[r²SCAN+rVV10] restructured amorphous SiO2 surface bearing OH groups following uptake of 5.5 HF per nm², removal of one surface atom as H2O(g), surface area of 1.45 nm² per cell (remark: not checked against measurements; a rebuilt layer, which a real surface needn't reach; an upper bound; one patch of a glass that a learned potential made): ΔE_rem (minimum over sites found, any ligands supplied by the surface) = 0.71 eV
[LAK on r²SCAN geometries] amorphous InGaZnO4 (cooled at 3 K/ps), O atom (neighbours Zn at 1.97 Å (which has 4 O), In at 2.07 Å (5 O), In at 2.09 Å (5 O); 2.4 Å from the defect) at an O vacancy (charge +1; the missing O was bonded to 2 In, 1 Ga and 1 Zn; nearest metals Ga at 1.5 Å, Zn at 2.0 Å, In at 2.1 Å, In at 2.6 Å and Zn at 3.3 Å) (remark: not checked against measurements; a learned potential made the glass; this form is never the stable one in HSE06): ¹⁷O a_iso = -34.0 MHz, ¹⁷O hyperfine principal value (smallest in magnitude) = -27.6 MHz, principal ¹⁷O HFCC (middle in magnitude) = -27.8 MHz, oxygen-17 principal hyperfine parameter A of largest magnitude = -46.7 MHz
[PBEsol on r²SCAN+rVV10 geometries] a free-standing (101) film of 6 cation layers cut from polar orthorhombic (Pmn21) HfO2, indexed on a 3.4 × 5.1 × 3.8 Å cell, with 1 × (OH⁻ added on the positive face and H⁺ added on the negative face) per 26 Å² cell, faces named by its polarization as cut (remark: not checked against measurements; the film left that phase as it relaxed, and what it became depends on the search; rough, as the bare film leaves this phase): E(products) − E(reactants) per pair of charges put on the faces when the bare slab takes up H2O = -0.083 eV
[PBEsol on rescaled r²SCAN geometries] Cu (Fm-3m, No. 225), freestanding 1.86 nm (111) film, 9-atomic-layer slab, ordered H adsorption on the top side at a coverage of 9 × 10¹⁴ atoms/cm²: DOS(EF) normalised by the number of atoms in the conductor = 0.302 states/(eV atom)
[harmonic transition-state theory on optB88-vdW//rev-vdW-DF2] reaction Ru(acac)3* → Ru(CH3C(O)CHC(CH2)O)(acac)2* + H* on Ru(0001) precovered with 5.0 O per nm², 1.59 nm² cell, acac: acetylacetonate (remark: the same calculation in rev-vdW-DF2 missed its lab check on clean surfaces' barriers; any barrier to entering the layer is left out; may be too fast, as any rise to the separated fragments isn't counted): log10 of the reactive sticking coefficient at 300 °C, neglecting site blocking by the layer = 0.0
[BEEF-vdW on rev-vdW-DF2 geometries] H-terminated Si(111) (one H per surface Si atom), ordered monolayer of the alkene C14H25F3 (Si-H* + R-CH=CH2 → Si-CH2CH2R*, R = 12,12,12-trifluorododecyl) (remark: this kind of calculation missed its lab check): grafting density that minimizes the energy per molecule (candidates 3.13 and 3.91) = 3.13 molecules/nm²
[HSE06-D3(BJ) on r²SCAN+rVV10 geometries] one molecule of NO on a suspended single-layer h-BN nanosheet with a V6 pore (one hexagon removed) whose 6 edge atoms are each decorated with one H, in the van der Waals well (remark: the molecule can also react with the sheet): M_tot (spin) = 1 Bohr magnetons, theoretical band gap at Γ for a periodic sheet of 72 atoms = 2.81 eV
[rev-vdW-DF2] decomposition of adsorbed CH3C(CH)CH to adsorbed CH3CCH and adsorbed CH on Al/Ni-terminated NiAl(110): dTS(C–C) of the breaking bond = 1.90 Å, magnitude of the imaginary frequency at the transition state in the rigid-slab approximation = 372 cm^-1, Q_ads^TS (Bader, net) = -2.24 e, zero-point vibrational energy correction to the forward reaction barrier = -0.07 eV
[ωB97M-V//ωB97X-D3(BJ)] gas-phase dissociative electron attachment e⁻ + Mg(NEt2)(OH) → Mg(NEt2)⁻ + OH (remark: not checked against measurements): thermodynamic energy threshold E_thr at 0 K = 3.68 eV
[r²SCAN+rVV10] hydroxylated α-Al2O3(0001) (15.3 bridging OH/nm²), band of the O-H stretch of hydrogen-bonded OH bonded to two Al (2 modes per cell) at the reacting site before the step O-H* + MoOCl4 → O-MoOCl3* + HCl, in-plane cell area of 1.4 nm² (remark: not checked against measurements): IR intensity per cell with the field normal to the surface = 0.5 km/mol
[RPBE//rev-vdW-DF2] decomposition of chemisorbed OH into hydrogen and oxygen adatoms on Mo(110) pre-covered with 10.7 oxygen atoms per nm², in-plane cell area 1.12 nm² (remark: not checked against measurements; the layer rearranges into a lower form than its reference; the layer has a lower arrangement that the search missed): ΔE_rxn (species adsorbed separately) = -0.55 eV